Computed values

transition-state theory on ωB97M-V//PBE0-D3(BJ) predicts that the gas-phase reaction Ti(OMe)3(OtBu) → Ti(OH)(OMe)3 + Me2C=CH2 (remark: not checked against measurements) has a log10(k∞/s⁻¹) at 200 °C of -11.4, a log10(k∞/s⁻¹) at 300 °C of -7.0 and a log10(k∞/s⁻¹) at 400 °C of -3.9.
r²SCAN predicts that an O atom (bonded to 2 In, 1 Ga and 1 Zn; 2.61 Å from the defect) at interstitial H (charge -1; as a hydroxyl; nearest metals In at 2.5 Å, In at 2.7 Å, Ga at 2.9 Å, In at 3.0 Å and Ga at 3.0 Å) in reduced-density amorphous InGaZnO4 (ρ = 5.53 g cm⁻³) (remark: not checked against measurements; a learned potential made the glass; it may ionize in a larger cell; metals trap two of the electrons, and in HSE06 such forms are almost never as stable as charge +1; without the cell's charged background, about 0.2 eV higher per unit of positive charge; with the core hole its sign may differ) has an initial-state ΔBE(O 1s) vs. the O mean in the defect-free film of -0.41 eV and an O 1s binding energy shift without final-state effects, relative to the same atom in the absence of the defect of 0.00 eV.
HISS predicts that interstitial oxygen in amorphous gallium zinc oxide (Ga:Zn = 1:5) (Fermi level at the conduction band edge, relative to ½O2) (remark: a learned potential made the glass; not checked against measurements, and a related check on crystals missed) has a standard deviation of the defect formation energy across sites (q = 0) of 0.15 eV and a standard deviation of the defect formation energy across sites (q = -2) of 0.22 eV.
RPBE//r²SCAN+rVV10 predicts that initially bare Cu(110), after adsorbing 16.7 F per nm² (0.72 nm² cell) (remark: a rebuilt layer, which a real surface needn't reach; r2SCAN+rVV10 missed its lab check on level shifts) has a surface work function of 6.15 eV and a work function change relative to the unmodified surface of 1.86 eV.
r²SCAN gives an In atom (bonded to 6 O; 2.87 Å from the defect) at interstitial H (charge +1; as a hydroxyl; nearest metals In at 2.5 Å, Ga at 2.7 Å, In at 2.7 Å, In at 2.9 Å and Ga at 2.9 Å) in amorphous In-Ga-Zn oxide (In:Ga:Zn = 2:1:2) (remark: such values missed their lab check, which had only other elements; a learned potential made the glass) a ¹¹⁵In C_Q of -186 MHz and an asymmetry η_Q of the quadrupole coupling tensor of 0.46.
optB88-vdW//r²SCAN+rVV10 predicts that the reaction MoOCl4 → MoOCl3* + Cl* (with one of the surface's O pulled off it and onto the Mo) on amorphous Ta2O5 with 4.7 OH per nm² (1.27 nm² cell) (remark: r2SCAN+rVV10 missed its lab check on barriers; a lower path may exist; includes a surface proton's move; one patch of a glass that a learned potential made; the slab has a lower form) has an energy barrier with respect to the adsorbed state of 0.40 eV.
ωB97M-V//ωB97X-D3(BJ) predicts that the gas-phase dissociation RhCp(CO)(N2)⁻ (in loosely held pieces) → RhCp(N2)⁻ + CO (remark: not checked against measurements) has a 0 K dissociation energy of 1.54 eV.
rev-vdW-DF2 predicts that SiFI3 on the Mo/Si-terminated (110) surface of tetragonal MoSi2 (remark: this method missed its lab check) has an E_ads (negative if bound) of -3.13 eV and a reaction energy of formation from gaseous HF, SiH4, HI and H2 of -6.30 eV.